formula & case & theory & remark & result \\
\hline
Pbcn-phase HfO$_2$ with In and Nb substituting 3.12% and 3.12% of the cations, respectively & 0 GPa, Hf$_{30}$InNbO$_{64}$ quasirandom supercell, single configuration & r²SCAN+rVV10 & - & volume/cation 36.41 Å³ \\
monoclinic (P21/c) Hf0.5Zr0.5O2 with La on 6.25% of the cation sites and Ta on 6.25% of the cation sites & clamped to the polar phase's (001) plane at -2% biaxial strain, in its own lowest orientation, one quasi-random Hf14Zr14La2Ta2O64 cell & r²SCAN+rVV10 & - & volume/cation 34.49 Å³; σ$_∥$ (mean in-plane stress, tensile positive) -9.1 GPa \\
Fe-doped tetragonal (P42/nmc) HfO$_2$ with Fe on 6.25% of cation sites and compensating vacancies on 1.56% of O sites & 0 GPa, Hf$_{30}$Fe$_2$O$_{63}$ quasirandom supercell, single configuration & r²SCAN+rVV10 & the tetragonal cell is distorted, and is tetragonal only on average & volume/cation 33.09 Å³; total magnetic moment of the cell (spin only, ferromagnetic initialization) 10 μ_B \\
wurtzite AlN doped with 8.33% Lu on the cation sites & (0001) film, in-plane biaxial strain -3%, a single quasi-random Al$_{44}$Lu$_4$N$_{48}$ configuration & r²SCAN+rVV10 & - & volume/cation 20.75 Å³; c/a ratio 1.669; ⟨u⟩ 0.3746; σ$_∥$ (mean in-plane stress, tensile positive) -14.3 GPa \\
sphalerite-type AlN with Er occupying 33.3% of the cation sublattice & 0 GPa, Al$_{32}$Er$_{16}$N$_{48}$ quasirandom supercell, single configuration & r²SCAN+rVV10 & - & volume/cation 24.87 Å³ \\
Ba-doped tetragonal (P42/nmc) Hf$_{0.5}$Zr$_{0.5}$O$_2$ with Ba on 6.25% of cation sites and compensating vacancies on 3.12% of O sites & 0 GPa, Hf$_{15}$Zr$_{15}$Ba$_2$O$_{62}$ quasirandom supercell, single configuration & r²SCAN+rVV10 & the tetragonal cell is distorted, and is tetragonal only on average & volume/cation 34.14 Å³ \\
polar orthorhombic (Pca21) Hf0.5Zr0.5O2 with W on 6.25% of the cation sites and compensating vacancies on 3.12% of the cation sites & stress-free, one quasi-random Zr15Hf14W2O64 cell, uniform polarization reversal with the polar and spacer layers swapping roles & r²SCAN+rVV10 & another path to the same state is lower & cell volume per cation at the saddle point 35.49 Å³; calculated E$_g$ (at the transition state) 3.07 eV \\
polar orthorhombic HfO$_2$ with both Si substitution (3.12% of cation sites) and uncompensated O-site vacancies (3.12% of O sites) & stress-free, single Hf$_{31}$SiO$_{62}$ special quasirandom structure, lowest-barrier path found without constraints for polarization reversal in 32 formula units & r²SCAN+rVV10 & the saddle is unconfirmed & cell volume per cation at the saddle point 32.94 Å³; calculated E$_g$ (at the transition state) 1.54 eV \\